Simulation summary

clean Mo(110), reaction GaCl3 → GaCl2* + Cl* at a full inhibitor layer of butanethiol (bound by BuSH → C4H9S* + ½ H2; 5.9 per nm²), less one molecule per cell,, surface cell area 1.54 nm², p = 10 Pa by transition-state theory on r²SCAN+rVV10 (remark: not checked against measurements; from a constrained structure, not a true saddle; other bonds change too; the inhibitors move aside, over an unknown barrier; the top may be a constrained point on the way into the layer; with estimated vibrations) => log₁₀ of the net reaction rate per surface site (s⁻¹) at 150 °C, side reactions ignored 4.1, log₁₀ of the net reaction rate per surface site (s⁻¹) at 250 °C, side reactions ignored 3.6, log₁₀ of the net reaction rate per surface site (s⁻¹) at 350 °C, side reactions ignored 3.1
Ba-alloyed SrTiO3 perovskite with 1 Ba on the Sr sublattice per 4 formula units, (110) film clamped to the lattice of SrRuO3, space group Pm by r²SCAN+rVV10 (remark: not checked against measurements; functionals give different space groups; for one orientation of the dopants) => mean Ba–X distance (X = bonded atom) 2.793 angstrom, minimum bond length around Ba 2.743 angstrom, Ba-site ECoN 12.0, greatest distance of any Ba atom from its ideal site 0.05 angstrom, mean Sr–X distance (X = bonded atom) 2.759 angstrom, minimum bond length around Sr 2.694 angstrom
gaseous SiF3(O2CH), name: trifluoro(formato)silane by binary-encounter-Bethe (BEB) theory on Hartree-Fock orbitals with an ωB97M-V threshold (remark: not checked against measurements) => ionization rate constant K_iz for Maxwellian electrons at T_e = 2 eV 3e-17 m³/s, ionization rate constant K_iz for Maxwellian electrons at T_e = 3 eV 3.9e-16 m³/s, ionization rate constant K_iz for Maxwellian electrons at T_e = 5 eV 4.1e-15 m³/s, ionization rate constant K_iz for Maxwellian electrons at T_e = 10 eV 3.4e-14 m³/s
hexagonal Al3Y (P6_3/mmc, hexagonal), Al self-interstitial (Al_i), lowest-energy non-dumbbell interstitial found, in an open site by PBEsol + dilute-defect thermodynamics with r²SCAN vibrations (remark: not checked against measurements) => log10 c_eq (per lattice site) at 400 °C, stoichiometric composition -21.9, log10 of the equilibrium defect concentration per lattice site at 400 °C with 0.2 at.% excess Al -19.7, log10 of the equilibrium defect concentration per lattice site at 400 °C with 0.2 at.% excess Y -25.3
the gas-phase ligand exchange HfCl4 + Al(C2H5)3 → Hf(C2H5)Cl3 + Al(C2H5)2Cl by PBE0-D3(BJ)//ωB97X-D3(BJ) (remark: not checked against measurements; a lower saddle may exist) => TS enthalpy at 298 K relative to separated reactants (singlet pathway, step 2 of 2) -18.3 kJ/mol
InGaZnO4 (P2/m), Hf on In's site next to interstitial O, Ga and Zn ordered in rows, charge 0, spin 1/2, on the In site with 6 O at a mean 2.19 Å, about Cs symmetry, nucleus: Ga with 5 O at 1.87 to 2.16 Å, 4.45 Å from the atom with the most spin, mean of 2 alike by DD-PBE0 on HSE06 geometries (remark: this charge is never the stable one) => ⁶⁹Ga nuclear quadrupole coupling eQV_zz/h 10.9 MHz, site spin magnetisation (Voronoi-cell integration) 0.000 electrons
a-SiCN:H (39 at.% H, Si36N22C28H54), reaction Si-C + H2 → Si-H + H-C of one molecule with one Si-C bond, for one 1.95 Å Si–C bond selected for low transition-state energy, attacked Si coordinated by 2 N and 2 C, leaving C by 1 H and 3 Si, at 85°, 108° and 122° to the breaking bond by PBE0-D3(BJ) on r²SCAN+rVV10 geometries (remark: the glass is a bond-switching model) => calculated Γ-point band gap of the cell before the molecule is introduced 5.46 eV, calculated Γ–Γ gap of the periodic cell at the reactant-complex geometry 5.49 eV, calculated supercell bandgap at the Γ point in the transition state 4.16 eV, calculated zone-center band gap of the reacted supercell 5.67 eV
MoOCl4 on am-SiO2 with a surface OH concentration of 4.1×10¹⁴ cm⁻², intact molecule, surface coverage 0.69 nm^-2 by r²SCAN+rVV10 (remark: one small patch, and a learned potential made the glass; the surface is metastable, as it has a lower form) => shortest Mo_ads–O_surf bond distance 2.42 angstrom, d_min(H···Cl) for O-H···Cl hydrogen bonds donated by the surface 2.36 angstrom, maximum adsorption-induced Mo–Cl bond length change 0.100 angstrom, maximum adsorption-induced Mo–O bond length change 0.001 angstrom
zinc-blende boron nitride, interstitial H next to substitutional O on the N site (H_i–O_N), most stable configuration of each charge state by DD-r²SCAN (remark: not checked against measurements) => relaxation volume ΔV_rel of the 0 charge state 4.6 Å3, slope of the defect formation energy versus biaxial strain in the (001) plane (tensile positive) for charge state 0 -184 meV/%, strain derivative of the defect formation energy for uniaxial stress along [110] (tensile strain positive), charge state 0, minimum over defect orientations -128 meV/%, rate of change of the formation energy with uniaxial-stress tensile strain along [110], q = 0, highest value over orientations -57 meV/%
inward O diffusion step at the NiAl(110) surface terminated by Al and Ni, most weakly bound O adatom at a coverage of 5.7 atoms/nm² (4 per cell), the rest remaining adsorbed, from its most stable surface site to its most stable subsurface site within 2.15 Å of the surface by rev-vdW-DF2 (remark: not checked against measurements; metastable, as a structure with another adatom moved lies lower; the saddle leads to a state with another adatom moved) => ν_0(300 °C) 6.6e+12 s⁻¹
t-Hf0.5Zr0.5O2:Ba (P42/nmc) with 3.12% Ba on the cation sublattice and 1.56% charge-compensating V_O on the O sublattice, in-plane cell vectors of the polar phase's (111) plane scaled by +2% biaxial strain, own orientation of lowest energy, one special quasi-random Zr16Hf15BaO63 cell by GGA-PBEsol (remark: the same calculation in r2SCAN+rVV10 missed its lab check; the tetragonal cell is distorted, and is tetragonal only on average) => one third of the trace of the static dielectric tensor at fixed strain 32.2, static permittivity normal to the film at fixed strain, with its fourfold axis at about 55° to the film's normal 27.1, ε_min^S (static, smallest principal value) 26.7, intermediate principal static dielectric constant at constant strain 27.7, highest principal component of the static clamped-strain permittivity 42.2
gas-phase reaction Ge(NMe2)(OiPr)3 → Ge(NMe2)(OiPr)2 + OiPr by a collision-limit estimate on ωB97M-V//PBE0-D3(BJ) (remark: not checked against measurements) => upper limit of log10 k∞ (k∞ in s⁻¹) at 200 °C -21.5, upper limit of log10 k∞ (k∞ in s⁻¹) at 300 °C -14.1, upper limit of log10 k∞ (k∞ in s⁻¹) at 400 °C -8.9
AlN(0001) with 3/4 ML NH2 and 1/4 ML NH3 on the top-layer Al atoms, reaction N-H* + MoO2Cl2 → N-MoO2Cl* + HCl, surface cell area 1.00 nm², p = 10 Pa by transition-state theory on optB88-vdW//r²SCAN+rVV10 (remark: r2SCAN+rVV10 missed its lab check on sticking probabilities; a higher saddle may lie on the way; a lower path may exist; other bonds change too; the polar slab has an unscreened field; the saddle may be that of another motion) => log10 of the reaction probability at 250 °C -6.0
polar o-Hf0.5Zr0.5O2 with 12.5% of the cations replaced by Ce, zero stress, single Hf14Zr14Ce4O64 SQS, single domain, axis 1 ∥ long axis, axis 3 ∥ P (fluorite reference) by r²SCAN+rVV10 => clamped-ion term e33^(0) 0.64 C/m², e33, ionic part -2.29 C/m², clamped-ion elastic stiffness C33 423 GPa
clean W(110), reaction AlMe3 → AlMe2* + Me* (AlMe3 = trimethylaluminium) at a full inhibitor layer of butanethiol (bound by BuSH → C4H9* + S* + ½ H2; 2.7 per nm²), 1.48 nm² surface unit cell by rev-vdW-DF2//r²SCAN+rVV10 (remark: not checked against measurements; the inhibitors move aside, over an unknown barrier) => reaction energy to the adsorbed products, relative to the separated reactants -0.81 eV
clean Ru(0001), Ti atom (in ClTi; bonded to Cl, and to 3 Ru of the surface) of the adsorbed product of the step TiCl2* → TiCl* + Cl* (earlier: TiCl4 dissociates at its bond to Cl, then the fragment gives Cl to the face), adsorption density 0.99 nm⁻² by RPBE ΔSCF on r²SCAN+rVV10 geometries (remark: its lab check passed, but had no case like this; its calibration, in a metal, may not carry over; the product may have lower forms; less sure for a transition metal in a compound) => titanium 2p3/2 electron binding energy below the Fermi level after calibration against a single experimental peak 454.16 eV
gas-phase dissociative ionization e⁻ + TeMe → Te⁺ + CH3 + 2 e⁻ by r²SCAN-D4//ωB97X-D3(BJ) (remark: not checked against measurements) => 0 K thermochemical limit for the reaction 11.16 eV
Al(C2H5)2(CH3O)(ads) → Al(C2H5)2(ads) + CH3O(ads) on Al3Ta(110) with Al termination by r²SCAN+rVV10//rev-vdW-DF2 (remark: the same calculation in rev-vdW-DF2 missed its lab check; the top lies below the separated reactants or products) => activation barrier relative to the adsorbed reactant 0.51 eV, transition-state energy referenced to the vapour-phase reactant -1.87 eV
rutile TiO2 with 6 Sn for Ti in 8 formula units, one quasi-random cell, stress-free, space group Cm, the ideal rutile cell's axes a ≤ b by r²SCAN+rVV10 (remark: not checked against measurements; functionals disagree on whether it's polar; undoped rutile TiO2 comes out much too soft; includes local shifts around the defects) => mean polar off-centring of titanium along the a axis 0.037 angstrom, average polar shift of Ti in the b direction 0.037 angstrom, average polar displacement of Ti along c 0.009 angstrom
amorphous Si3N4 with 4.3 NH2 and 4.3 NH per nm², full inhibitor layer of ethanethiol (bound by EtSH + NH2* → C2H5S* + NH3), 1.16 nm² cell, 3.4 molecules per nm² by optB88-vdW//r²SCAN+rVV10 (remark: r2SCAN+rVV10 missed its lab check on layers' densities and losses; one patch of a glass that a learned potential made; the slab has a lower form; this layer may not form) => total reaction energy of the layer divided by its number of molecules -0.28 eV, ΔE_rxn for re-adsorbing the most weakly bound molecule -0.23 eV
wurtzite Al0.67Sc0.33N(0001) capacitor with B-terminated TiB2(0001) electrodes under short-circuit boundary conditions, thickness 8 cation layers, zigzag-chain ordering of the minority cation, TiB2 in the AlB2 structure strained to the film's in-plane lattice, single domain, abrupt interfaces by TASK on r²SCAN+rVV10 geometries (remark: the same calculation in HSE06 missed its lab check; the electrode is strained by up to 6.8%; an electrode reconstructed) => Φ_n (P pointing away from the interface) 1.61 eV, electron Schottky barrier height with polarization pointing toward the interface 3.24 eV, hole Schottky barrier height with polarization pointing away from the interface 2.54 eV, hole barrier Φ_h at the interface with positive bound polarization charge 0.91 eV
tetragonal CaZn2Ge2 (I4/mmm, tetragonal), r2SCAN lattice parameters and atomic positions by PBEsol + Boltzmann transport with a constant mean free path (remark: the same calculation in r2SCAN missed its lab check; a component's sign depends on the scattering that is assumed) => ordinary R_H at 295 K (H ∥ a, low-field limit, negative if electron-like) 0.741 ×10⁻¹⁰ m³/C, ordinary part of the weak-field Hall coefficient at 295 K for H//c (R_H < 0 if electron-like) -3.29 ×10⁻¹⁰ m³/C, ordinary R_H at 295 K (low-field limit, directional average, negative if electron-like) -0.604 ×10⁻¹⁰ m³/C
amorphous In-Ga-Zn oxide (In:Ga:Zn = 3:1:1), Zn atom (neighbours O at 1.99, 1.99 and 2.00 Å; H at 1.78 Å; nearest metal In at 3.10 Å; 1.78 Å from the defect) at an O vacancy holding one H (charge +1; as H on metal; the missing O was bonded to 1 In and 3 Zn; nearest metals In at 2.0 Å, Zn at 2.1 Å, Zn at 2.2 Å, Zn at 2.7 Å and Zn at 3.2 Å) by LAK on r²SCAN geometries (remark: such values missed their lab check; a learned potential made the glass) => QCC C_Q for Zn-67 21.7 MHz, asymmetry parameter η of the electric field gradient tensor 0.57
gas-phase reaction SbH2(OiPr) → SbH2(OH) + propene by PBE0-D3(BJ) (remark: not checked against measurements) => enthalpy of activation, ΔH‡, at T = 298 K for one step 239.3 kJ/mol, single-step entropy of activation, ΔS‡, at 298 K and 1 bar 9 J/(mol K)